Simulation summary

monoclinic NbAl8 (#12) (middle pair) was studied in r2SCAN, where its shortest Nb–Nb distance equals 3.674 Å.